r²SCAN with HSE06 band edges gives a hydrogen interstitial (H_i) in dicalcium aluminate (Ca2Al2O5) (space group No. 69) (at the chemical potential limit most favorable to the defect) a defect formation energy with E_F halfway between the VBM and CBM of 1.52 eV.
r²SCAN with HSE06 band edges predicts that a nitrogen-on-silicon antisite defect (NSi) in BaSi6ON8 (space group No. 44) (Wyckoff position 8e (0.2, 0.34, 0.97), at the chemical potential limit most favorable to the defect) (remark: further charges may be stable) has a defect formation energy with E_F halfway between the VBM and CBM of 7.38 eV.
r²SCAN+rVV10 with HSE06 band edges predicts that Fe on Ge's site in Ba2GeS4 (space group Pnma) (in the growth that favours it most) (remark: The perfect crystal gains by a distortion that a defect or a carrier set off in another calculation, so it is probably unstable at 0 K, and these numbers are for the undistorted form) has a defect formation energy with E_F halfway between the VBM and CBM of 0.04 eV.
r²SCAN with HSE06 band edges gives Al on Ti's site in LiNbO3-type MgTiO3 (space group R3c) (in the growth that favours it most) (remark: further charges may be stable) a defect formation energy with E_F halfway between the VBM and CBM of 0.67 eV.
r²SCAN+rVV10 with HSE06 band edges gives chlorine on the oxygen site (ClO) in C10H6N2O4 (space group No. 2) (2i, frac. coords. 0.29 0.43 0.92, atomic μ fixed by the host's decomposition phases) a defect formation energy with E_F halfway between the VBM and CBM of 0.82 eV.
r²SCAN with HSE06 band edges predicts that an oxygen vacancy defect (VO) in orthorhombic calcium metagermanate perovskite (Wyckoff 8d, x = 0.21, y = 0.54, z = 0.71, optimal growth conditions for forming this defect) has a defect formation energy with E_F halfway between the VBM and CBM of 0.01 eV.
r²SCAN+rVV10 with HSE06 band edges predicts that a hydrogen interstitial (H_i) in AuAgTeSe3 (space group No. 11) (at the chemical potential limit most favorable to the defect) has a defect formation energy with E_F halfway between the VBM and CBM of 1.28 eV.
r²SCAN+rVV10 with HSE06 band edges predicts that a tellurium vacancy defect (VTe) in barium tritelluride (BaTe3) (space group No. 113) (Wyckoff position 4e (0.2, 0.7, 0.5), at the chemical potential limit most favorable to the defect) (remark: further charges may be stable) has a defect formation energy with E_F halfway between the VBM and CBM of 0.94 eV.